First-principles data

| formula | symmetry | system | method | computed largest energy gap near the Fermi level [eV] | computed energy gap between occupied and unoccupied states [eV] |
|---|---|---|---|---|---|
| In₇GaP₈ | Fmm2 | lead substituting for indium (site 1 of 3), 1 in 14 | HSE06 | 0.751 | 0.000 |